DFT results

According to DFT (r2SCAN), NaAg2YF6 in C2/m has an electric field gradient V_zz at Na of 0.41 ×10²¹ V/m², a sodium electric field gradient (EFG) asymmetry parameter of 0.87, a magnitude of e²qQ/h at the Na site of 1.03 MHz, a highest pure quadrupole resonance frequency of sodium of 0.577 MHz, an electric field gradient V_zz at Ag of -5.40 ×10²¹ V/m² and a silver electric field gradient (EFG) asymmetry parameter of 0.59.
At the r2SCAN+rVV10 level, Tl2Mg2US6 in C2/m shows an electric field gradient V_zz at Tl of -8.43 ×10²¹ V/m², a thallium electric field gradient (EFG) asymmetry parameter of 0.13, an electric field gradient V_zz at Mg of 0.111 ×10²¹ V/m², a magnesium electric field gradient (EFG) asymmetry parameter of 0.08, a magnitude of e²qQ/h at the Mg site of 0.534 MHz and a highest pure quadrupole resonance frequency of magnesium of 0.160 MHz.
According to r2SCAN+U, monoclinic Fe1 Mo2 O8 Pb1 in C2/m, no. 12 has an electric field gradient V_zz at Pb of -24.9 ×10²¹ V/m², a lead electric field gradient (EFG) asymmetry parameter of 0.04, an electric field gradient V_zz at Fe of 20.1 ×10²¹ V/m², an iron electric field gradient (EFG) asymmetry parameter of 0.28, an electric field gradient V_zz at Mo of 5.94 ×10²¹ V/m² and a molybdenum electric field gradient (EFG) asymmetry parameter of 0.01.
At the r2SCAN+U+rVV10 level, monoclinic Br2 Co1 F1 K1 in P21/m, no. 11 shows an electric field gradient V_zz at K of 2.13 ×10²¹ V/m², a potassium electric field gradient (EFG) asymmetry parameter of 0.13, a magnitude of e²qQ/h at the K site of 3.11 MHz, a highest pure quadrupole resonance frequency of potassium of 1.56 MHz, an electric field gradient V_zz at Co of -8.64 ×10²¹ V/m² and a cobalt electric field gradient (EFG) asymmetry parameter of 0.62.
At the r2SCAN+U level, orthorhombic Cr1 Mg14 O16 V1 in Pmmm, no. 47 shows an electric field gradient V_zz at Cr of 10.4 ×10²¹ V/m², a chromium electric field gradient (EFG) asymmetry parameter of 0.92, a magnitude of e²qQ/h at the Cr site of 37.8 MHz, a highest pure quadrupole resonance frequency of chromium of 21.4 MHz, an electric field gradient V_zz at V of -2.61 ×10²¹ V/m² and a vanadium electric field gradient (EFG) asymmetry parameter of 0.70.
At the DFT (r2SCAN) level, YV2Si2 in I4/mmm shows an electric field gradient V_zz at Si of 1.86 ×10²¹ V/m² and a silicon electric field gradient (EFG) asymmetry parameter of 0.00.
According to DFT (r2SCAN), monoclinic B3 Co1 Ir6 in P21/m, no. 11 has an electric field gradient V_zz at Co of 3.30 ×10²¹ V/m², a cobalt electric field gradient (EFG) asymmetry parameter of 0.65, a magnitude of e²qQ/h at the Co site of 33.5 MHz and a highest pure quadrupole resonance frequency of cobalt of 6.86 MHz.
According to DFT (r2SCAN), Ca4Pt3Ag in Pmm2 has an electric field gradient V_zz at Ag of 7.73 ×10²¹ V/m² and a silver electric field gradient (EFG) asymmetry parameter of 0.56.
At the DFT (r2SCAN) level, rhombohedral Ni8 Sc3 Sn1 in R3m, no. 160 shows an electric field gradient V_zz at Sn of 1.42 ×10²¹ V/m² and a tin electric field gradient (EFG) asymmetry parameter of 0.00.
According to r2SCAN+rVV10, monoclinic F4 H6 N2 Sn1 in P21/c, no. 14 has an electric field gradient V_zz at Sn of -7.92 ×10²¹ V/m², a tin electric field gradient (EFG) asymmetry parameter of 0.63, an electric field gradient V_zz at N of -2.79 ×10²¹ V/m², a nitrogen electric field gradient (EFG) asymmetry parameter of 0.14, a magnitude of e²qQ/h at the N site of 1.38 MHz and a highest pure quadrupole resonance frequency of nitrogen of 1.08 MHz.
At the r2SCAN+rVV10 level, Tl2PuSbSe4 in P2/m shows an electric field gradient V_zz at Sb of -3.53 ×10²¹ V/m², an antimony electric field gradient (EFG) asymmetry parameter of 0.94, a magnitude of e²qQ/h at the Sb site of 46.3 MHz and a highest pure quadrupole resonance frequency of antimony of 12.4 MHz.
According to DFT (r2SCAN), tetragonal ordered Zr0.5Ti1.5Rh in P4mm, no. 99 has an electric field gradient V_zz at Zr of 0.34 ×10²¹ V/m², a zirconium electric field gradient (EFG) asymmetry parameter of 0.00, a magnitude of e²qQ/h at the Zr site of 1.45 MHz and a highest pure quadrupole resonance frequency of zirconium of 0.436 MHz.
According to DFT (r2SCAN), PdHf3S6 in R-3 has an electric field gradient V_zz at S of 3.44 ×10²¹ V/m², a sulfur electric field gradient (EFG) asymmetry parameter of 0.24, a magnitude of e²qQ/h at the S site of 5.78 MHz and a highest pure quadrupole resonance frequency of sulfur of 2.92 MHz.
At the DFT (r2SCAN) level, hexagonal Al3 Ba10 Ge7 in P63/mcm, no. 193 shows an electric field gradient V_zz at Al of -3.10 ×10²¹ V/m², an aluminum electric field gradient (EFG) asymmetry parameter of 0.70, a magnitude of e²qQ/h at the Al site of 11.0 MHz and a highest pure quadrupole resonance frequency of aluminum of 3.06 MHz.
According to DFT (r2SCAN), ZrS2 in Fd-3m has an electric field gradient V_zz at Zr of -0.55 ×10²¹ V/m², a zirconium electric field gradient (EFG) asymmetry parameter of 0.00, a magnitude of e²qQ/h at the Zr site of 2.36 MHz, a highest pure quadrupole resonance frequency of zirconium of 0.709 MHz, an electric field gradient V_zz at S of -1.03 ×10²¹ V/m² and a sulfur electric field gradient (EFG) asymmetry parameter of 0.00.
At the DFT (r2SCAN) level, orthorhombic Ge1 Ru1 Tb1 in Pnma, no. 62 shows an electric field gradient V_zz at Ru of 7.06 ×10²¹ V/m², a ruthenium electric field gradient (EFG) asymmetry parameter of 0.16, a magnitude of e²qQ/h at the Ru site of 78.5 MHz, a highest pure quadrupole resonance frequency of ruthenium of 23.4 MHz, an electric field gradient V_zz at Ge of 5.73 ×10²¹ V/m² and a germanium electric field gradient (EFG) asymmetry parameter of 0.31.
At the r2SCAN+rVV10 level, Cd4Te3S in Pmn21 shows an electric field gradient V_zz at S of -0.42 ×10²¹ V/m², a sulfur electric field gradient (EFG) asymmetry parameter of 0.07, a magnitude of e²qQ/h at the S site of 0.711 MHz and a highest pure quadrupole resonance frequency of sulfur of 0.356 MHz.
According to r2SCAN+rVV10, trigonal ordered HfSe0.5S1.5 in P-3m1, no. 164 has an electric field gradient V_zz at Se of 1.27 ×10²¹ V/m², a selenium electric field gradient (EFG) asymmetry parameter of 0.00, an electric field gradient V_zz at S of -0.65 ×10²¹ V/m², a sulfur electric field gradient (EFG) asymmetry parameter of 0.65, a magnitude of e²qQ/h at the S site of 1.09 MHz and a highest pure quadrupole resonance frequency of sulfur of 0.580 MHz.
At the DFT (r2SCAN) level, Na(N2H4)2(BH4) in Cc shows an electric field gradient V_zz at Na of -0.74 ×10²¹ V/m², a sodium electric field gradient (EFG) asymmetry parameter of 0.17, a magnitude of e²qQ/h at the Na site of 1.87 MHz, a highest pure quadrupole resonance frequency of sodium of 0.939 MHz, an electric field gradient V_zz at B of 0.09 ×10²¹ V/m² and a boron electric field gradient (EFG) asymmetry parameter of 0.52.
At the DFT (r2SCAN) level, tetragonal La1 Mg2 Ni1 Sr1 in P4/mmm, no. 123 shows an electric field gradient V_zz at Ni of 15.3 ×10²¹ V/m², a nickel electric field gradient (EFG) asymmetry parameter of 0.00, a magnitude of e²qQ/h at the Ni site of 59.9 MHz and a highest pure quadrupole resonance frequency of nickel of 30.0 MHz.
According to DFT (r2SCAN), Hf2NbB2 in P4/mbm has an electric field gradient V_zz at Hf of 9.51 ×10²¹ V/m², a hafnium electric field gradient (EFG) asymmetry parameter of 0.66, a magnitude of e²qQ/h at the Hf site of 775 MHz, a highest pure quadrupole resonance frequency of hafnium of 158 MHz, an electric field gradient V_zz at Nb of 7.97 ×10²¹ V/m² and a niobium electric field gradient (EFG) asymmetry parameter of 0.00.
According to DFT (r2SCAN), Mg8Rh2Au in C2/m has an electric field gradient V_zz at Rh of -1.15 ×10²¹ V/m² and a rhodium electric field gradient (EFG) asymmetry parameter of 0.93.
According to r2SCAN+rVV10, trigonal Ba1 Cu2 Eu1 Sb2 in P-3m1, no. 164 has an electric field gradient V_zz at Ba of -4.62 ×10²¹ V/m², a barium electric field gradient (EFG) asymmetry parameter of 0.00, a magnitude of e²qQ/h at the Ba site of 26.4 MHz, a highest pure quadrupole resonance frequency of barium of 13.2 MHz, an electric field gradient V_zz at Eu of -0.54 ×10²¹ V/m² and a europium electric field gradient (EFG) asymmetry parameter of 0.00.
According to DFT (r2SCAN), tetragonal B2 C1 Pd2 Sr1 in I4/mmm, no. 139 has an electric field gradient V_zz at C of -2.55 ×10²¹ V/m² and a carbon electric field gradient (EFG) asymmetry parameter of 0.00.
According to r2SCAN+rVV10, orthorhombic Ag1 As2 Ba1 in Cmcm, no. 63 has an electric field gradient V_zz at Ba of 2.27 ×10²¹ V/m², a barium electric field gradient (EFG) asymmetry parameter of 0.10, a magnitude of e²qQ/h at the Ba site of 12.9 MHz, a highest pure quadrupole resonance frequency of barium of 6.48 MHz, an electric field gradient V_zz at Ag of -2.20 ×10²¹ V/m² and a silver electric field gradient (EFG) asymmetry parameter of 0.07.
According to DFT (r2SCAN), trigonal O8 Rb3 Sc1 Ta2 in P-3m1, no. 164 has an electric field gradient V_zz at Sc of -0.36 ×10²¹ V/m², a scandium electric field gradient (EFG) asymmetry parameter of 0.00, a magnitude of e²qQ/h at the Sc site of 1.90 MHz, a highest pure quadrupole resonance frequency of scandium of 0.406 MHz, an electric field gradient V_zz at Ta of -6.79 ×10²¹ V/m² and a tantalum electric field gradient (EFG) asymmetry parameter of 0.00.
According to DFT (r2SCAN), tetragonal Al1 Cu5 Ge1 in P4/mmm, no. 123 has an electric field gradient V_zz at Al of -1.04 ×10²¹ V/m², an aluminum electric field gradient (EFG) asymmetry parameter of 0.00, a magnitude of e²qQ/h at the Al site of 3.69 MHz, a highest pure quadrupole resonance frequency of aluminum of 1.11 MHz, an electric field gradient V_zz at Ge of 7.08 ×10²¹ V/m² and a germanium electric field gradient (EFG) asymmetry parameter of 0.00.
According to DFT (r2SCAN), Co2FePdSe6 in R3 has an electric field gradient V_zz at Fe of 6.99 ×10²¹ V/m² and an iron electric field gradient (EFG) asymmetry parameter of 0.00.
According to r2SCAN+rVV10, triclinic C34H28CoN4O10 in P-1, no. 2 has an electric field gradient V_zz at Co of -13.5 ×10²¹ V/m², a cobalt electric field gradient (EFG) asymmetry parameter of 0.89, a magnitude of e²qQ/h at the Co site of 137 MHz and a highest pure quadrupole resonance frequency of cobalt of 26.8 MHz.
At the DFT (r2SCAN) level, ScZnSb2 in Cm shows an electric field gradient V_zz at Sc of 0.81 ×10²¹ V/m², a scandium electric field gradient (EFG) asymmetry parameter of 0.46, a magnitude of e²qQ/h at the Sc site of 4.30 MHz, a highest pure quadrupole resonance frequency of scandium of 0.901 MHz, an electric field gradient V_zz at Zn of -3.49 ×10²¹ V/m² and a zinc electric field gradient (EFG) asymmetry parameter of 0.04.
According to r2SCAN+rVV10, monoclinic Ba2 Ce3 Se8 in C2/m, no. 12 has an electric field gradient V_zz at Ba of -4.16 ×10²¹ V/m², a barium electric field gradient (EFG) asymmetry parameter of 0.11, a magnitude of e²qQ/h at the Ba site of 23.7 MHz and a highest pure quadrupole resonance frequency of barium of 11.9 MHz.
At the r2SCAN+U level, monoclinic Ca1 La1 Mn1 Nb1 O6 in Pc, no. 7 shows an electric field gradient V_zz at Ca of -2.33 ×10²¹ V/m², a calcium electric field gradient (EFG) asymmetry parameter of 0.36, a magnitude of e²qQ/h at the Ca site of 2.30 MHz, a highest pure quadrupole resonance frequency of calcium of 0.485 MHz, an electric field gradient V_zz at La of -11.8 ×10²¹ V/m² and a lanthanum electric field gradient (EFG) asymmetry parameter of 0.17.